Benchmark for La3Ni4P4O2 (I4/mmm)

Band gap: expt.: 0 eV (a metal, no gap) | calculated: r2SCAN 0.00 eV; PBEsol 0.00 eV